Simulation summary

* Mg2Hg4Se5S in Cm, No. 8, +1.5% biaxial strain in the (100) plane, other dimensions held: HSE06 lowest q = 0 optical phonon frequency ν_opt (minus sign if imaginary) 28.03 1/cm
* AuPdSb in P213, No. 198: PBEsol lowest q = 0 optical phonon frequency ν_opt (minus sign if imaginary) 19.22 1/cm
* ordered In0.6Ga0.2Al0.2As in R3m, No. 160: PET-OMAD-S (machine-learned potential) lowest q = 0 optical phonon frequency ν_opt (minus sign if imaginary) 32.68 1/cm, directionally averaged lattice thermal conductivity κ_L at room temperature 11.47 W/m·K, κ_L (⊥ c, 300 K) 13.13 W/m·K, average lattice thermal conductivity of the isotopically pure crystal at room temperature 11.51 W/m·K
* Bi4P2S3 in P-3m1: LDA lowest q = 0 optical phonon frequency ν_opt (minus sign if imaginary) 25.42 1/cm
* RbScO2 in P63/mmc, No. 194, -2% uniaxial strain along [1-100]: r²SCAN lowest q = 0 optical phonon frequency ν_opt (minus sign if imaginary) 69.93 1/cm, average high-frequency dielectric constant 3.770, long-wavelength refractive index n_∞ averaged over polarisation directions 1.942
* Ti3S3Se2Te in R3, No. 146, +1.2% uniaxial strain along [0001]: rVV10 lowest q = 0 optical phonon frequency ν_opt (minus sign if imaginary) 93.69 1/cm
* Ag2PbO2 in C2/c, No. 15, -1.2% biaxial strain in the (010) plane: r²SCAN lowest q = 0 optical phonon frequency ν_opt (minus sign if imaginary) 36.48 1/cm, average high-frequency dielectric constant 6.852, long-wavelength refractive index n_∞ averaged over polarisation directions 2.618
* CaZnAl in Imma, No. 74: PBEsol lowest q = 0 optical phonon frequency ν_opt (minus sign if imaginary) 108.3 1/cm, EPC constant λ 0.366, electron mean free path at room temperature 9.023 nm